DFT results

Within r2SCAN-D4//ωB97X-D3(BJ), the gas-phase DEA channel GeO(OH)2 + e⁻ → GeO(OH)⁻ + OH (remark: not checked against measurements) is found to have a thermochemical threshold energy at 0 K of 0.92 eV.

MoO2(C2H4)Cl_ads on molybdenum (110) was studied in RPBE//rev-vdW-DF2 (remark: the same calculation in rev-vdW-DF2 missed its lab check), where its formation energy (against Mo(s), CH4(g), HCl(g), H2O(g) and H2(g)) equals -0.60 eV.